First-principles data

amorphous In-Ga-Zn oxide (In:Ga:Zn = 1:4:1), Ga atom (bonded to 5 O; to 4 O without the defect; 3.15 Å from the defect) at an O vacancy holding one H (charge -1; as H on metal; the missing O was bonded to 1 In and 3 Ga; nearest metals Ga at 1.8 Å, Ga at 2.0 Å, In at 2.5 Å, Ga at 2.5 Å and Ga at 3.1 Å) by r²SCAN (remark: such values missed their lab check; a learned potential made the glass; metals trap two of the electrons, and in HSE06 such forms are almost never as stable as charge +1) → nuclear quadrupole coupling constant C_Q of ⁷¹Ga 11.9 MHz, asymmetry parameter of the nuclear quadrupole interaction 0.64
amorphous In-Ga oxide (In:Ga = 1:2), Ga atom (bonded to 4 O at 1.77 to 1.97 Å), defect-free, quenched sample 6 by r2SCAN with semicore states (remark: such values missed their lab check; a learned potential made the glass) → nuclear quadrupole coupling constant C_Q of ⁷¹Ga -30.5 MHz